DFT results

[GGA-PBEsol] PtNi4Cu4(100) slab (No. 139), 3.8 Å film (remark: doubtful): spin polarisation near the Fermi level = -53.47 %
[r²SCAN] V2Mn3Ru3 (No. 160), neutral Mn vacancy (Vac_Mn) (next to 3 Mn, 5 Ru and 6 V), 32-atom cell (remark: doubtful): density of states within about 0.4 eV of the Fermi level = 0.788 states/eV per atom, spin polarisation near the Fermi level = 9.91 %, net spin moment of the cell = 40.07 μB, largest spin moment on one atom = 3.813 μB
[BEEF-vdW] Fe2Ni9Cu (No. 123): density of states within about 0.4 eV of the Fermi level = 0.890 states/eV per atom, spin polarisation near the Fermi level = -58.04 %, largest spin moment on one atom = 2.798 μB
[PET-MAD-S 1.6 (machine-learned potential)] Pd8AuIn2 (C2/m), (001) surface, 18.1 Å film: surface energy = 1.5 J/m2
[HSE] InAl2PAs2 (No. 12): calculated band gap = 0.0 eV
[r²SCAN+rVV10] Co2WSi2 (No. 69): density of states within about 0.4 eV of the Fermi level = 0.647 states/eV per atom
[AM05] LiSr4Fe3O12 (No. 229), neutral Fe vacancy (V_Fe), 40-atom cell: density of states within about 0.4 eV of the Fermi level = 0.586 states/eV per atom, spin polarisation near the Fermi level = 10.91 %, net spin moment of the cell = 15.11 μB, largest spin moment on one atom = 2.396 μB
[DFT-LDA] MgV2Cl6 (No. 12), neutral Cl vacancy (Vac_Cl) (next to 2 Mg and 1 V), 27-atom cell, from the pure elements (remark: not the ground state; doubtful: it includes the strain energy of another functional's geometry): formation energy = 4.6 eV
[r²SCAN+SOC] MoPt2Si3 (No. 26), neutral Pt-on-Si antisite defect (Pt_Si) (next to 2 Mo, 4 Pt and 2 Si), 24-atom cell, from the pure elements (remark: doubtful: it includes the strain energy of another functional's geometry): formation energy = 2.1 eV
[r²SCAN] Ru6IrAg (No. 123), neutral O in an interstitial position (O_i), 32-atom cell, from the pure elements: formation energy = -0.1 eV
[PET-OMat-S (machine-learned potential)] CaZn(11-20) slab (No. 166), 10.9 Å film: surface energy = 0.6 J/m2
[HSE] BaLaAu2Zn2 (No. 164), Al dopant on a Zn site (Al_Zn), 1 in 8: density of states within about 0.4 eV of the Fermi level = 0.610 states/eV per atom
[GGA-PBEsol] Ca6S5 (C2/m), N substituting for S (site 3 of 3), 1 in 15: net spin moment of the cell = 1 μB, largest spin moment on one atom = 0.014 μB
[GGA-PBEsol] V4Ru4Ir5(100) slab (No. 87), 9.7 Å film: surface energy = 3.5 J/m2
[HSEsol] Nb2W3Mo4 (P-3m1), (11-20) surface, 8.9 Å film: density of states within about 0.2 eV of the Fermi level = 0.530 states/eV per atom
[r²SCAN] RuPdGa2 (Fm-3m), (110) surface, 6.4 Å film: mean distance to the nearest neighbour = 2.573 Å, distance between the film's outermost nuclei = 4.466 Å, shortest distance between two atoms = 2.520 Å
[r²SCAN] Pd4Au3Sn2 (C2/m), (010) surface, 4.1 Å film: calculated band gap = 0.0 eV
[r²SCAN+D3(BJ)] Mg5Zn (P-6m2), (11-20) surface, 4.7 Å film (remark: doubtful): density of states within about 0.2 eV of the Fermi level = 0.538 states/eV per atom
[vdW-DF3-opt1] ScZrCoSi2(001) slab (No. 12), 8.2 Å film: work function = 3.6 eV
[DFT-LDA] HgC4N2H4Br2(100) slab (No. 12), 6.0 Å film: ionization potential = 5.9 eV
[HSE] Ca4YSe5 (No. 87), P dopant on a Se site (P_Se) (next to 4 Ca and 2 Y), 1 in 15: density of states within about 0.4 eV of the Fermi level = 0.179 states/eV per atom
[PET-OMat-S (machine-learned potential)] LaScNi2Ga2 (No. 164): elastic constant C44 = 18.26 GPa, Poisson's ratio (Hill average) = 0.364
[HSE] Sn5Ge3Si6 (No. 1), neutral Ge-on-Si antisite defect (Ge_Si) (next to 1 Ge and 3 Sn), 28-atom cell: calculated widest gap near the Fermi level = 0.567 eV, calculated gap between filled and empty levels = 0.567 eV
[vdW-DF2] Au5Cu6Zn(001) slab (No. 71), 5.9 Å film (remark: doubtful: it includes the strain energy of another functional's geometry): surface energy = 0.6 J/m2
[GGA-PBEsol] Cs2PtIClBr2 (No. 6): bulk modulus = 9 GPa
[rev-vdW-DF2] ScCl2Br (C2/m): volume = 27 Å³/atom
[GGA-PBEsol] V6MoGe (No. 200): volume = 13 Å³/atom
[r²SCAN+SOC] Ta4CuGa (P4/mcc): density of states within about 0.4 eV of the Fermi level = 0.695 states/eV per atom
[HSE] WMoGe2Si2(010) slab (No. 38), 4.6 Å film (remark: doubtful: it includes the strain energy of another functional's geometry): surface energy = 2.2 J/m2
[GGA-PBEsol] Ga6AlP3As4 (No. 44), neutral Ga vacancy (V_Ga) (site 6 of 6), 28-atom cell: mean outward shift of the defect site's first shell of neighbours = -0.193 Å, largest shift of a host atom = 0.266 Å
[WC] ZrF4 (P21/c), (001) surface, 3.8 Å film (remark: doubtful: it includes the strain energy of another functional's geometry): surface energy = 0.5 J/m2
[HSE] Ga3AlP3Sb (No. 160): lattice constant a = 3.983 Å, lattice constant c = 39.13 Å, density = 4.178 g/cm³, mean distance to the nearest neighbour = 2.396 Å, shortest distance between two atoms = 2.352 Å